Computed values

With DD-r2SCAN, we obtain for a substitutional Zr impurity at the Ga site (Zr_Ga) in zinc-blende gallium(III) arsenide (space group F-43m) (N↑ − N↓ equivalent to 0 μB at q = +1 and 1 μB at q = 0) (remark: such values missed their lab check) a vertical emission energy if radiative (electron capture at charge +1) of 0.22 eV, a vertical photoionization energy (electron release from charge 0) of 0.39 eV, a vertical emission energy if radiative (hole capture at charge 0) of 0.96 eV and a vertical photoionization energy (hole release from charge +1) of 1.13 eV.
With DD-r2SCAN, we obtain for Ir on Zr's site in monoclinic ZrO2 (space group P21/c) (net spin 3 μB at charge +2 and 2 μB at charge +1) (remark: the spin is unsure; the host also self-traps holes; such values missed their lab check) a vertical emission energy if radiative (hole capture at charge +1) of 0.58 eV and a vertical photoionization energy (hole release from charge +2) of 2.31 eV.
Calculations on the vacancy–C complex (V_O–C_O) in beta-gallium(III) oxide (space group C2/m) (O sites: CN = 3 to Ga, d_avg = 1.91 Å, and CN = 4 to Ga, d_avg = 2.01 Å, M = 1 μB (q = +1), 0 μB (q = 0), metastable at q = 0) with HISS (remark: one charge is never the lowest (negative U); the host also self-traps holes; such values missed their lab check) yield a vertical emission energy if radiative (hole capture at charge 0) of 3.22 eV.
Calculations on C on O's site next to Sn on Hf's site in monoclinic HfO2 (space group P21/c) (on the O site with 3 Hf neighbours at a mean 2.08 Å, net spin 2 μB at charge 0 and 1 μB at charge -1, in a metastable form at charge -1) with r2SCAN (remark: one charge is never the lowest (negative U); the spin is unsure; such energies were too low in their lab check) yield a vertical emission energy if radiative (electron capture at charge 0) of 1.18 eV and a vertical photoionization energy (electron release from charge -1) of 3.15 eV.
Calculations on the P–As complex (P_C–As_Si) in 4H-silicon carbide (hk configuration, C(h) and Si(k) sites, total magnetic moment 1 μ_B for q = +1 and 0 μ_B for q = 0) with r2SCAN (remark: one charge is never the lowest (negative U); the same atoms are lower as another defect; such energies were too low in their lab check) yield a vertical emission energy if radiative (electron capture at charge +1) of 0.05 eV, a vertical photoionization energy (electron release from charge 0) of 1.18 eV, a vertical emission energy if radiative (hole capture at charge 0) of 1.43 eV and a vertical photoionization energy (hole release from charge +1) of 2.56 eV.